[HSE06+D3(BJ)] monoclinic TaMo2S6 [Cm], two-dimensional crystal, 2-layer-thick film: calculated E_gap = 0.00 eV
[PET-OMAD-S (machine-learned potential)] orthorhombic HfZrZn4 [Immm]: atomic volume = 16.3 A^3/atom
[PBEsol+DMFT] orthorhombic FeB [Cmcm]: max. long-lived d moment (PM state) = 1.003 μ_B, largest instantaneous d-electron local moment = 1.930 μ_B
[GGA-PBEsol] orthorhombic Y2Ni2Ga [Immm]: average DOS within approximately ±0.2 eV of the Fermi level = 0.713 states/eV per atom
[AM05] rhombohedral MnBi2GeS6 [R3], Sb_Bi (site 1 of 2), 1 of 6 replaced (remark: not the ground state): total magnetic moment per cell = 15 μ_B, highest spin moment of any atom = 4.187 μ_B
[HSE] orthorhombic In2GaAlN4 [Amm2], neutral V_In, cell size N_atoms = 32: calculated width of the largest electronic gap close to EF = 0.409 eV, calculated energy gap between occupied and unoccupied states = 0.383 eV, total magnetic moment per cell = 3 μ_B, highest spin moment of any atom = 0.676 μ_B
[r2SCAN+D3(BJ)] monoclinic Cs2NaVO4 [P2_1/m], (010) surface plane, 15.3 Å thick film (remark: doubtful: it includes the strain energy of another functional's geometry): surface energy per unit area = 0.49 J m⁻²
[PBE0@PBE] monoclinic BiSbSeTe2 [Cm], two-dimensional crystal, 1 ML: calculated min. direct gap = 1.923 eV
[HSE] monoclinic Ga4Al2N5P [Cm], neutral P_Ga (site 4 of 4), cell size N_atoms = 36: calculated width of the largest electronic gap close to EF = 0.968 eV, calculated energy gap between occupied and unoccupied states = 0.968 eV
[r²SCAN] rhombohedral MgNi2IrO6 [R3] (remark: doubtful): calculated energy gap between occupied and unoccupied states = 0.034 eV
[r2SCAN+SOC] trigonal HfGe2 [P3_212], Sc_Hf, 1 of 9 replaced (remark: doubtful: it includes the strain energy of another functional's geometry): substitutional energy = 0.09 eV
[r²SCAN] trigonal Ti3TaAl2N2 [P3m1], S_N (next to 3 Ta and 3 Ti), 1 of 8 replaced: substitutional energy = 3.12 eV
[BEEF-vdW] ScNi, (110)-oriented slab, about 9 Å thick, with copper in place of the outermost nickel: WF = 3.57 eV
[vdW-DF-C09] tetragonal HfNbZn2 [P4/mmm], neutral V_Hf, 32-atom simulation cell, with respect to the elemental phases (remark: doubtful: it includes the strain energy of another functional's geometry): formation enthalpy = 3.25 eV
[PET-OMAD-S (machine-learned potential)] Au3Ag4Sn2 [C2/m], (001) surface, 16.7 Å film: surface energy per unit area = 1.07 J m⁻²
[PET-MAD-S 1.6 (machine-learned potential)] monoclinic TiNb4 [C2/m], (100) surface plane, 6.7 Å thick film: surface energy per unit area = 2.60 J m⁻²
[LDA] orthorhombic MoAl2 [Cmcm], (001) surface plane, 9.2 Å thick film: WF = 4.55 eV
[HSE] orthorhombic Sn4As3S [Cmmm], neutral S_Sn (next to 5 As and 1 S), 32-atom simulation cell, with respect to the elemental phases (remark: doubtful: it includes the strain energy of another functional's geometry): formation enthalpy = 0.76 eV
[WC] Nb2RhAl3 [P63/mmc], neutral Rh-on-Al antisite, 36-atom cell: average DOS within approximately ±0.4 eV of the Fermi level = 0.660 states/eV per atom
[r²SCAN] monoclinic SnSi5Ge6 [P2], neutral Sn_Ge (next to 4 Si), cell size N_atoms = 24: average displacement of first-nearest-neighbor atoms away from the defect site = 0.119 Å, largest displacement magnitude among host-lattice atoms = 0.128 Å
[r²SCAN] Li4Ca3Si2N6 [C2/m], neutral N vacancy (4-fold site), 30-atom cell, from the pure elements: formation enthalpy = 4.67 eV
[GGA-PBEsol] cubic ScCu5 [F-43m], Mg_Sc, x_Mg = 25%: average DOS within approximately ±0.4 eV of the Fermi level = 0.491 states/eV per atom
[TM] rhombohedral Mg3La2Zn3 [R3m]: average DOS within approximately ±0.4 eV of the Fermi level = 0.436 states/eV per atom
[HSE] monoclinic LiScAs2O7 [C2], N_O (site 1 of 4), 1 of 21 replaced (remark: doubtful): calculated width of the largest electronic gap close to EF = 2.959 eV
[r2SCAN+SOC] MgPt3 [Pm-3m], (111) surface, 11.3 Å film: surface energy per unit area = 1.61 J m⁻²
[GGA-PBEsol] tetragonal YZrGe [I4/mmm], Al_Ge, 1 of 10 replaced: substitutional energy = 1.55 eV
[r²SCAN] monoclinic Mg4PdBi [C2/c], neutral V_Mg (4-fold site), cell size N_atoms = 24: largest displacement magnitude among host-lattice atoms = 0.310 Å
[HSE] cubic K2NiPbN6O12 [Fm-3], P_N, 1 of 12 replaced: calculated width of the largest electronic gap close to EF = 3.357 eV, calculated energy gap between occupied and unoccupied states = 3.357 eV, total magnetic moment per cell = 4 μ_B, highest spin moment of any atom = 1.649 μ_B
[HSE] orthorhombic BaCuMnSe3 [Cmcm], (110) surface plane, 3.8 Å thick film: highest spin moment of any atom = 4.263 μ_B
[rev-vdW-DF2] tetragonal Ti2SiAs3 [P-4m2], Ta_Ti, 1 of 8 replaced (remark: doubtful: it includes the strain energy of another functional's geometry): substitutional energy = 0.64 eV
[PET-OMat-S (machine-learned potential)] tetragonal Fe2TlSe2 [I4/mmm], (100) surface plane, 5.4 Å thick film: surface energy per unit area = 0.50 J m⁻²
[HSE12+SOC] BiSO3F [P21/m], (010) surface, 14.2 Å film: calculated min. direct gap = 3.679 eV